Calculated properties

Task: estimate the optB88-vdW//rev-vdW-DF2 result for the reaction MoO2(acac)2* → MoO2(CH3C(O)CC(CH3)O)(acac)* + H* on Mo(110) precovered with 4.6 NH per nm² (1.75 nm² cell, acac: acetylacetonate) (remark: the same calculation in rev-vdW-DF2 missed its lab check on clean surfaces' barriers).
Answer: ETS − EIS, with the adsorbed reactant as initial state 0.73 eV, ETS − E(gas-phase reactant) -4.77 eV and ΔETS relative to the clean surface (gas-phase reference for both) 0.50 eV